crystal & symmetry & case & theory & result \\
\hline
tetragonal SnSe$_{2}$ (tin diselenide) & I4/mcm & - & PBEsol & lowest optical phonon at the zone centre (negative if imaginary) -59.54 cm⁻¹ \\
tetragonal HfZrV$_{2}$Si$_{2}$ & I4mm & constrained to the HfZrNb$_{2}$Si$_{2}$ lattice & PBEsol & lowest optical phonon at the zone centre (negative if imaginary) 114.2 cm⁻¹ \\
rhombohedral Bi$_{3}$SbSe$_{2}$Te$_{4}$ & R3m & uniaxial [1$\bar{1}$00] strain of -1.5% & rVV10 & lowest optical phonon at the zone centre (negative if imaginary) 18.38 cm⁻¹ \\
SiSe2 & I-42d & +3.6% biaxial strain in the (001) plane & PBEsol & lowest optical phonon at the zone centre (negative if imaginary) 63.09 cm⁻¹; mean lattice thermal conductivity at 300 K 4.855 W/(m K); lattice thermal conductivity across the c axis at 300 K 4.792 W/(m K); lattice thermal conductivity along the c axis at 300 K 4.981 W/(m K); mean lattice thermal conductivity at 300 K with a single isotope of each element 5.048 W/(m K) \\